Calculations on SiBrCl3 adsorbed on Si-terminated TiSi(210) (axes b < c < a) with optB88-vdW//rev-vdW-DF2 (remark: the same calculation in rev-vdW-DF2 missed its lab check on binding energies) yield an adsorption Gibbs free energy ΔG$_{ads}$(T, p) at T = 200 °C and p = 10 Pa, harmonic approximation of 0.50 eV, an adsorption Gibbs free energy ΔG$_{ads}$(T, p) at T = 300 °C and p = 10 Pa, harmonic approximation of 0.75 eV and an adsorption Gibbs free energy ΔG$_{ads}$(T, p) at T = 400 °C and p = 10 Pa, harmonic approximation of 0.99 eV.
With r2SCAN+rVV10//rev-vdW-DF2, we obtain for Zn(C2H5)(acac) adsorbed on Mo(110) (acac: acetylacetonate) (remark: the same calculation in rev-vdW-DF2 missed its lab check on binding energies; some starts fell apart, so it may be short-lived) an adsorption Gibbs free energy ΔG$_{ads}$(T, p) at T = 200 °C and p = 10 Pa, harmonic approximation of -2.50 eV, an adsorption Gibbs free energy ΔG$_{ads}$(T, p) at T = 300 °C and p = 10 Pa, harmonic approximation of -2.17 eV and an adsorption Gibbs free energy ΔG$_{ads}$(T, p) at T = 400 °C and p = 10 Pa, harmonic approximation of -1.85 eV.
With rev-vdW-DF2, we obtain for N$_{2}$ on the (211) surface of iridium (remark: this method missed its lab check on binding energies) an adsorption Gibbs free energy ΔG$_{ads}$(T, p) at T = 200 °C and p = 10 Pa, harmonic approximation of 0.11 eV, an adsorption Gibbs free energy ΔG$_{ads}$(T, p) at T = 300 °C and p = 10 Pa, harmonic approximation of 0.33 eV and an adsorption Gibbs free energy ΔG$_{ads}$(T, p) at T = 400 °C and p = 10 Pa, harmonic approximation of 0.55 eV.
Calculations on RuCp2 adsorbed on Ru(10-15) with rev-vdW-DF2 (remark: this method missed its lab check on binding energies; some starts fell apart, so it may be short-lived) yield an adsorption Gibbs free energy ΔG$_{ads}$(T, p) at T = 200 °C and p = 10 Pa, harmonic approximation of -2.32 eV, an adsorption Gibbs free energy ΔG$_{ads}$(T, p) at T = 300 °C and p = 10 Pa, harmonic approximation of -2.06 eV and an adsorption Gibbs free energy ΔG$_{ads}$(T, p) at T = 400 °C and p = 10 Pa, harmonic approximation of -1.81 eV.
With r2SCAN+rVV10//rev-vdW-DF2, we obtain for Al(CH3CH(CH2)CH3)2(iPr-amd) adsorbed on Al/Co-terminated CoAl(110) (iPr-amd: N,N'-diisopropylacetamidinate) (remark: the same calculation in rev-vdW-DF2 missed its lab check on binding energies; the slab's lower magnetic state isn't used) an adsorption Gibbs free energy ΔG$_{ads}$(T, p) at T = 200 °C and p = 10 Pa, harmonic approximation of -0.18 eV, an adsorption Gibbs free energy ΔG$_{ads}$(T, p) at T = 300 °C and p = 10 Pa, harmonic approximation of 0.19 eV and an adsorption Gibbs free energy ΔG$_{ads}$(T, p) at T = 400 °C and p = 10 Pa, harmonic approximation of 0.55 eV.
With optB88-vdW//rev-vdW-DF2, we obtain for Al(N(CH3)2)Cl2 adsorbed on Al-terminated Al3Ta(110) (remark: the same calculation in rev-vdW-DF2 missed its lab check on binding energies) an adsorption Gibbs free energy ΔG$_{ads}$(T, p) at T = 200 °C and p = 10 Pa, harmonic approximation of -1.31 eV, an adsorption Gibbs free energy ΔG$_{ads}$(T, p) at T = 300 °C and p = 10 Pa, harmonic approximation of -1.02 eV and an adsorption Gibbs free energy ΔG$_{ads}$(T, p) at T = 400 °C and p = 10 Pa, harmonic approximation of -0.73 eV.
With rev-vdW-DF2, we obtain for SiCl$_{2}$I$_{2}$ adsorbed on the Si-terminated NbSi$_{2}$(10-12) surface (remark: this method missed its lab check on binding energies) an adsorption Gibbs free energy ΔG$_{ads}$(T, p) at T = 200 °C and p = 10 Pa, harmonic approximation of 0.65 eV, an adsorption Gibbs free energy ΔG$_{ads}$(T, p) at T = 300 °C and p = 10 Pa, harmonic approximation of 0.91 eV and an adsorption Gibbs free energy ΔG$_{ads}$(T, p) at T = 400 °C and p = 10 Pa, harmonic approximation of 1.17 eV.
Calculations on SiHCl$_{3}$ on the (211) surface of rhodium with optB88-vdW//rev-vdW-DF2 (remark: the same calculation in rev-vdW-DF2 missed its lab check on binding energies; some starts fell apart, so it may be short-lived) yield an adsorption Gibbs free energy ΔG$_{ads}$(T, p) at T = 200 °C and p = 10 Pa, harmonic approximation of 0.23 eV, an adsorption Gibbs free energy ΔG$_{ads}$(T, p) at T = 300 °C and p = 10 Pa, harmonic approximation of 0.47 eV and an adsorption Gibbs free energy ΔG$_{ads}$(T, p) at T = 400 °C and p = 10 Pa, harmonic approximation of 0.71 eV.
Calculations on SiHCl$_{3}$ on the Ni/Si-terminated (111) surface of NiSi with r2SCAN+rVV10//rev-vdW-DF2 (remark: the same calculation in rev-vdW-DF2 missed its lab check on binding energies) yield an adsorption Gibbs free energy ΔG$_{ads}$(T, p) at T = 200 °C and p = 10 Pa, harmonic approximation of 0.76 eV, an adsorption Gibbs free energy ΔG$_{ads}$(T, p) at T = 300 °C and p = 10 Pa, harmonic approximation of 1.00 eV and an adsorption Gibbs free energy ΔG$_{ads}$(T, p) at T = 400 °C and p = 10 Pa, harmonic approximation of 1.23 eV.
With r2SCAN+rVV10//rev-vdW-DF2, we obtain for MoO$_{2}$I$_{2}$ on Si-terminated hexagonal MoSi$_{2}$(10-11) (remark: the same calculation in rev-vdW-DF2 missed its lab check on binding energies) an adsorption Gibbs free energy ΔG$_{ads}$(T, p) at T = 200 °C and p = 10 Pa, harmonic approximation of -2.58 eV, an adsorption Gibbs free energy ΔG$_{ads}$(T, p) at T = 300 °C and p = 10 Pa, harmonic approximation of -2.28 eV and an adsorption Gibbs free energy ΔG$_{ads}$(T, p) at T = 400 °C and p = 10 Pa, harmonic approximation of -1.98 eV.
Calculations on CH$_{3}$NH$_{2}$ adsorbed on the Si-terminated Mo$_{3}$Si(110) surface with rev-vdW-DF2 (remark: this method missed its lab check on binding energies) yield an adsorption Gibbs free energy ΔG$_{ads}$(T, p) at T = 200 °C and p = 10 Pa, harmonic approximation of 0.02 eV, an adsorption Gibbs free energy ΔG$_{ads}$(T, p) at T = 300 °C and p = 10 Pa, harmonic approximation of 0.27 eV and an adsorption Gibbs free energy ΔG$_{ads}$(T, p) at T = 400 °C and p = 10 Pa, harmonic approximation of 0.52 eV.
With rev-vdW-DF2, we obtain for AlBr$_{2}$I adsorbed on the Al-terminated Al$_{3}$Ti(110) surface (remark: this method missed its lab check on binding energies) an adsorption Gibbs free energy ΔG$_{ads}$(T, p) at T = 200 °C and p = 10 Pa, harmonic approximation of -0.92 eV, an adsorption Gibbs free energy ΔG$_{ads}$(T, p) at T = 300 °C and p = 10 Pa, harmonic approximation of -0.65 eV and an adsorption Gibbs free energy ΔG$_{ads}$(T, p) at T = 400 °C and p = 10 Pa, harmonic approximation of -0.38 eV.
Calculations on Al(Me-amd)(CH3)2 adsorbed on Cu(111) (Me-amd: N,N'-dimethylacetamidinate) with rev-vdW-DF2 (remark: this method missed its lab check on binding energies) yield an adsorption Gibbs free energy ΔG$_{ads}$(T, p) at T = 200 °C and p = 10 Pa, harmonic approximation of 0.67 eV, an adsorption Gibbs free energy ΔG$_{ads}$(T, p) at T = 300 °C and p = 10 Pa, harmonic approximation of 1.01 eV and an adsorption Gibbs free energy ΔG$_{ads}$(T, p) at T = 400 °C and p = 10 Pa, harmonic approximation of 1.33 eV.
Calculations on TiCl$_{3}$ adsorbed on the silicon-terminated (021) face of the C49 polymorph of TiSi$_{2}$ (a axis shortest, b axis longest) with rev-vdW-DF2 (remark: this method missed its lab check on binding energies; the surface itself rearranges) yield an adsorption Gibbs free energy ΔG$_{ads}$(T, p) at T = 200 °C and p = 10 Pa, harmonic approximation of -1.02 eV, an adsorption Gibbs free energy ΔG$_{ads}$(T, p) at T = 300 °C and p = 10 Pa, harmonic approximation of -0.74 eV and an adsorption Gibbs free energy ΔG$_{ads}$(T, p) at T = 400 °C and p = 10 Pa, harmonic approximation of -0.46 eV.
With optB88-vdW//rev-vdW-DF2, we obtain for Si-terminated CoSi$_{2}$(111) slab with adsorbed cyclo[CH(SiI$_{3}$)CHCHCHCH] (remark: the same calculation in rev-vdW-DF2 missed its lab check on binding energies) an adsorption Gibbs free energy ΔG$_{ads}$(T, p) at T = 200 °C and p = 10 Pa, harmonic approximation of 0.36 eV, an adsorption Gibbs free energy ΔG$_{ads}$(T, p) at T = 300 °C and p = 10 Pa, harmonic approximation of 0.68 eV and an adsorption Gibbs free energy ΔG$_{ads}$(T, p) at T = 400 °C and p = 10 Pa, harmonic approximation of 1.00 eV.
Calculations on CH$_{3}$I on the Al/Sc-terminated (111) surface of Al$_{3}$Sc with optB88-vdW//rev-vdW-DF2 (remark: the same calculation in rev-vdW-DF2 missed its lab check on binding energies) yield an adsorption Gibbs free energy ΔG$_{ads}$(T, p) at T = 200 °C and p = 10 Pa, harmonic approximation of 0.29 eV, an adsorption Gibbs free energy ΔG$_{ads}$(T, p) at T = 300 °C and p = 10 Pa, harmonic approximation of 0.51 eV and an adsorption Gibbs free energy ΔG$_{ads}$(T, p) at T = 400 °C and p = 10 Pa, harmonic approximation of 0.72 eV.
Calculations on ZrI3 adsorbed on Si-terminated ZrSi2(021) (axes c < a < b) with RPBE//rev-vdW-DF2 (remark: the same calculation in rev-vdW-DF2 missed its lab check on binding energies) yield an adsorption Gibbs free energy ΔG$_{ads}$(T, p) at T = 200 °C and p = 10 Pa, harmonic approximation of -0.85 eV, an adsorption Gibbs free energy ΔG$_{ads}$(T, p) at T = 300 °C and p = 10 Pa, harmonic approximation of -0.56 eV and an adsorption Gibbs free energy ΔG$_{ads}$(T, p) at T = 400 °C and p = 10 Pa, harmonic approximation of -0.27 eV.
Calculations on SiHF$_{3}$ adsorbed on the Si-terminated NiSi$_{2}$(111) surface with rev-vdW-DF2 (remark: this method missed its lab check on binding energies) yield an adsorption Gibbs free energy ΔG$_{ads}$(T, p) at T = 200 °C and p = 10 Pa, harmonic approximation of 0.90 eV, an adsorption Gibbs free energy ΔG$_{ads}$(T, p) at T = 300 °C and p = 10 Pa, harmonic approximation of 1.11 eV and an adsorption Gibbs free energy ΔG$_{ads}$(T, p) at T = 400 °C and p = 10 Pa, harmonic approximation of 1.32 eV.
With optB88-vdW//rev-vdW-DF2, we obtain for CH$_{3}$F adsorbed on the nitrogen-terminated (10-11) face of epsilon-phase TaN (remark: the same calculation in rev-vdW-DF2 missed its lab check on binding energies) an adsorption Gibbs free energy ΔG$_{ads}$(T, p) at T = 200 °C and p = 10 Pa, harmonic approximation of 0.23 eV, an adsorption Gibbs free energy ΔG$_{ads}$(T, p) at T = 300 °C and p = 10 Pa, harmonic approximation of 0.44 eV and an adsorption Gibbs free energy ΔG$_{ads}$(T, p) at T = 400 °C and p = 10 Pa, harmonic approximation of 0.66 eV.
With RPBE//rev-vdW-DF2, we obtain for adsorbed CH$_{3}$NH$_{2}$ on β-phase Mo$_{2}$N(001) with a mixed Mo–N termination (remark: the same calculation in rev-vdW-DF2 missed its lab check on binding energies) an adsorption Gibbs free energy ΔG$_{ads}$(T, p) at T = 200 °C and p = 10 Pa, harmonic approximation of 0.53 eV, an adsorption Gibbs free energy ΔG$_{ads}$(T, p) at T = 300 °C and p = 10 Pa, harmonic approximation of 0.78 eV and an adsorption Gibbs free energy ΔG$_{ads}$(T, p) at T = 400 °C and p = 10 Pa, harmonic approximation of 1.02 eV.
With r2SCAN+rVV10//rev-vdW-DF2, we obtain for AlF on the Al/Ir-terminated (110) surface of IrAl (remark: the same calculation in rev-vdW-DF2 missed its lab check on binding energies) an adsorption Gibbs free energy ΔG$_{ads}$(T, p) at T = 200 °C and p = 10 Pa, harmonic approximation of -2.60 eV, an adsorption Gibbs free energy ΔG$_{ads}$(T, p) at T = 300 °C and p = 10 Pa, harmonic approximation of -2.36 eV and an adsorption Gibbs free energy ΔG$_{ads}$(T, p) at T = 400 °C and p = 10 Pa, harmonic approximation of -2.13 eV.
With r2SCAN+rVV10//rev-vdW-DF2, we obtain for SiH$_{2}$I$_{2}$* on the Si-terminated RhSi(011) surface (MnP structure type, axes b < a < c) (remark: the same calculation in rev-vdW-DF2 missed its lab check on binding energies; some starts fell apart, so it may be short-lived) an adsorption Gibbs free energy ΔG$_{ads}$(T, p) at T = 200 °C and p = 10 Pa, harmonic approximation of 0.44 eV, an adsorption Gibbs free energy ΔG$_{ads}$(T, p) at T = 300 °C and p = 10 Pa, harmonic approximation of 0.70 eV and an adsorption Gibbs free energy ΔG$_{ads}$(T, p) at T = 400 °C and p = 10 Pa, harmonic approximation of 0.96 eV.
With r2SCAN+rVV10//rev-vdW-DF2, we obtain for CH$_{3}$I adsorbed at the Ni-terminated (100) face of δ-Ni$_{2}$Si, with axes b < a < c (remark: the same calculation in rev-vdW-DF2 missed its lab check on binding energies) an adsorption Gibbs free energy ΔG$_{ads}$(T, p) at T = 200 °C and p = 10 Pa, harmonic approximation of -0.14 eV, an adsorption Gibbs free energy ΔG$_{ads}$(T, p) at T = 300 °C and p = 10 Pa, harmonic approximation of 0.09 eV and an adsorption Gibbs free energy ΔG$_{ads}$(T, p) at T = 400 °C and p = 10 Pa, harmonic approximation of 0.31 eV.
Calculations on CH$_{3}$CH$_{2}$CH$_{3}$ on the Co/Si-terminated (100) surface of CoSi with rev-vdW-DF2 (remark: this method missed its lab check on binding energies) yield an adsorption Gibbs free energy ΔG$_{ads}$(T, p) at T = 200 °C and p = 10 Pa, harmonic approximation of 0.59 eV, an adsorption Gibbs free energy ΔG$_{ads}$(T, p) at T = 300 °C and p = 10 Pa, harmonic approximation of 0.81 eV and an adsorption Gibbs free energy ΔG$_{ads}$(T, p) at T = 400 °C and p = 10 Pa, harmonic approximation of 1.02 eV.
With optB88-vdW//rev-vdW-DF2, we obtain for CH$_{3}$CHCHC(CH$_{3}$)O on Al-terminated θ-CuAl$_{2}$(001) (remark: the same calculation in rev-vdW-DF2 missed its lab check on binding energies) an adsorption Gibbs free energy ΔG$_{ads}$(T, p) at T = 200 °C and p = 10 Pa, harmonic approximation of -1.00 eV, an adsorption Gibbs free energy ΔG$_{ads}$(T, p) at T = 300 °C and p = 10 Pa, harmonic approximation of -0.70 eV and an adsorption Gibbs free energy ΔG$_{ads}$(T, p) at T = 400 °C and p = 10 Pa, harmonic approximation of -0.40 eV.
Calculations on SiI3OC(CH3)(CHC(CH3)(O)) adsorbed on Si-terminated IrSi(011) (axes b < a < c) with rev-vdW-DF2 (remark: this method missed its lab check on binding energies; a lower, chelated state may have been missed) yield an adsorption Gibbs free energy ΔG$_{ads}$(T, p) at T = 200 °C and p = 10 Pa, harmonic approximation of -0.95 eV, an adsorption Gibbs free energy ΔG$_{ads}$(T, p) at T = 300 °C and p = 10 Pa, harmonic approximation of -0.63 eV and an adsorption Gibbs free energy ΔG$_{ads}$(T, p) at T = 400 °C and p = 10 Pa, harmonic approximation of -0.30 eV.
Calculations on WO2F2 adsorbed on Si-terminated tetragonal WSi2(112) with optB88-vdW//rev-vdW-DF2 (remark: the same calculation in rev-vdW-DF2 missed its lab check on binding energies) yield an adsorption Gibbs free energy ΔG$_{ads}$(T, p) at T = 200 °C and p = 10 Pa, harmonic approximation of -1.63 eV, an adsorption Gibbs free energy ΔG$_{ads}$(T, p) at T = 300 °C and p = 10 Pa, harmonic approximation of -1.34 eV and an adsorption Gibbs free energy ΔG$_{ads}$(T, p) at T = 400 °C and p = 10 Pa, harmonic approximation of -1.06 eV.
Calculations on AlF$_{2}$I on the Al/Rh-terminated (110) surface of RhAl with rev-vdW-DF2 (remark: this method missed its lab check on binding energies; a pose with a barely broken bond is lower; some starts fell apart, so it may be short-lived) yield an adsorption Gibbs free energy ΔG$_{ads}$(T, p) at T = 200 °C and p = 10 Pa, harmonic approximation of -0.66 eV, an adsorption Gibbs free energy ΔG$_{ads}$(T, p) at T = 300 °C and p = 10 Pa, harmonic approximation of -0.38 eV and an adsorption Gibbs free energy ΔG$_{ads}$(T, p) at T = 400 °C and p = 10 Pa, harmonic approximation of -0.11 eV.
With rev-vdW-DF2, we obtain for SiCl3OC(CH3)(CHC(CH3)(O)) adsorbed on Si-terminated PtSi(011) (axes b < a < c) (remark: this method missed its lab check on binding energies; a lower, chelated state may have been missed) an adsorption Gibbs free energy ΔG$_{ads}$(T, p) at T = 200 °C and p = 10 Pa, harmonic approximation of -1.02 eV, an adsorption Gibbs free energy ΔG$_{ads}$(T, p) at T = 300 °C and p = 10 Pa, harmonic approximation of -0.71 eV and an adsorption Gibbs free energy ΔG$_{ads}$(T, p) at T = 400 °C and p = 10 Pa, harmonic approximation of -0.41 eV.
With r2SCAN+rVV10//rev-vdW-DF2, we obtain for adsorbed I atom on Ni(111) (remark: the same calculation in rev-vdW-DF2 missed its lab check on binding energies) an adsorption Gibbs free energy ΔG$_{ads}$(T, p) at T = 200 °C and p = 10 Pa, harmonic approximation of -2.41 eV, an adsorption Gibbs free energy ΔG$_{ads}$(T, p) at T = 300 °C and p = 10 Pa, harmonic approximation of -2.21 eV and an adsorption Gibbs free energy ΔG$_{ads}$(T, p) at T = 400 °C and p = 10 Pa, harmonic approximation of -2.00 eV.
With rev-vdW-DF2, we obtain for SiCl$_{2}$ adsorbed on Ru/Si-terminated CsCl-type RuSi(110) (remark: this method missed its lab check on binding energies) an adsorption Gibbs free energy ΔG$_{ads}$(T, p) at T = 200 °C and p = 10 Pa, harmonic approximation of -1.24 eV, an adsorption Gibbs free energy ΔG$_{ads}$(T, p) at T = 300 °C and p = 10 Pa, harmonic approximation of -0.98 eV and an adsorption Gibbs free energy ΔG$_{ads}$(T, p) at T = 400 °C and p = 10 Pa, harmonic approximation of -0.73 eV.